DFT results

With RPBE, we obtain for a dangling bond on an N atom bonded to two Si, near Si3N4/polar-Al0.25Ga0.75N interfaces (3.3 Å into the amorphous Si3N4 from interface 2, the N face, (000-1), of Al0.25Ga0.75N against Si3N4, total charge 0, reaction: N• + H2 → N-H + H) (remark: one path at one site in one model; not checked against measurements) a reaction energy at infinite separation of reactants and products of 0.61 eV.
Calculations on a Ga dangling bond (backed by two As and one O) near the interface of Al2O3 on cation-terminated In0.5Ga0.5As(001) (0.5 Å into the In0.5Ga0.5As from interface 1, the upper cation-terminated (001) face of In0.5Ga0.5As against Al2O3, total charge 0, reaction: Ga• + HCl → Ga-Cl + H) with r²SCAN+rVV10 (remark: one path at one site in one model; an end point may not be fully relaxed; not checked against measurements) yield a reaction energy at infinite separation of reactants and products of 0.26 eV.